r2SCAN on HSE06 geometries run on monoclinic HfO2, Zr_Hf, charge -1, spin 1/2, about C1 symmetry, nucleus: Hf with 7 O at 2.07 to 2.25 Å, 3.32 Å from the atom with the most spin finished: net spin on the atom (in its Voronoi cell) = 0.087 electrons
B2GP-PLYP-D3(BJ)//ωB97X-D3(BJ) run on gas-phase dissociative electron attachment e⁻ + SnMe(OMe)2 → Sn(OMe)2 + CH3⁻ (remark: not checked against measurements) finished: thermochemical threshold energy at 0 K = 0.70 eV
r2SCAN with HSE06 band edges run on Ge-I, Ag_Ge (remark: an unsure finite-size correction; unreliable, as a larger cell changes the relaxation energy greatly; this method missed its lab check on levels) finished: mean phonon energy (electron capture at charge 0) = 24 meV
RPBE//rev-vdW-DF2 run on the reaction MoO2* → MoO* + O* on Mo(110) precovered with 10.7 O per nm², 1.12 nm² cell (remark: the layer rearranges into a higher form than its reference, and a lower one may exist; the layer has a lower arrangement that the search missed; the barrier may be too high, as the path starts above the reactants' lowest state; the saddle has no imaginary mode on a rigid slab; the barrier may be too low, as DFT didn't follow the whole path) finished: activation barrier from the adsorbed reactant = 1.44 eV